Calculated properties

HISS run on monoclinic HfO2 (P21/c), Lu_Hf–Lu_Hf pair, M_tot = 1 μ_B at q = -1, M_tot = 0 μ_B at q = -2, metastable state at q = -1 (remark: one charge is never the lowest (negative U); the pair isn't bound at some charges; the host also self-traps holes; from an extrapolated curve; such barriers missed their lab check, and real ones can be far lower) finished: classical hole-capture energy barrier from the crossing of the configuration-coordinate curves, initial charge -2 = 0.00 eV, ΔE_b for h⁺ capture (Marcus), initial charge state -2 = 0.01 eV
HISS run on 2H-AlN, N_i center, total magnetic moment 2 μB for q = +1 and 1 μB for q = 0 (remark: such barriers missed their lab check, and real ones can be far lower) finished: classical hole-capture energy barrier from the crossing of the configuration-coordinate curves, initial charge 0 = 0.34 eV, ΔE_b for h⁺ capture (Marcus), initial charge state 0 = 0.31 eV